We ran r2SCAN+rVV10 on atomic O adsorbed on bare amorphous InGaZnO4 (coverage 0.86 per nm²) (remark: not checked against measurements; one small patch, and a learned potential made the glass; a bond of the surface opens) and found that its binding energy to the surface (negative if bound) is -2.41 eV and its adsorption energy with respect to 1/2 O₂(g) is 0.42 eV.
We ran HSE06 on r2SCAN geometries on an O atom (bonded to 4 In; 2.75 Å from the defect) at an O vacancy (charge +2; the missing O was bonded to 4 In; nearest metals In at 2.3 Å, In at 2.3 Å, In at 2.5 Å, In at 3.0 Å and In at 3.2 Å) in In-Ga-O in the amorphous phase (In:Ga at. ratio 3:1) (remark: such values missed their lab check; a learned potential made the glass; includes a lasting rearrangement of the glass) and found that its NQCC C_Q for ¹⁷O is -2.27 MHz.